CuAuIn2Te4 in I-4 by r2SCAN => volume per atom 31.8 Å³/atom
Sn2SiN4 in P21/m by PBEsol => electron band mass 0.21 m_0